First-principles data

| Compound | Case | Method | Remark | Result |
|---|---|---|---|---|
| gaseous Co(O)H2⁻ | triplet, anion of: dihydridooxocobalt | ωB97X-D3(BJ) | a ground state's spin is unsure | lowest Hirshfeld spin population on one H atom -0.06; highest Hirshfeld spin population on one H atom 0.01 |
| gaseous MoH2F4⁺ | doublet, rearranged, cation of: tetrafluorodihydridomolybdenum | ωB97X-D3(BJ) | - | lowest Hirshfeld spin population on one H atom 0.00; highest Hirshfeld spin population on one H atom 0.01; lowest Hirshfeld spin population on one F atom 0.01; highest Hirshfeld spin population on one F atom 0.12 |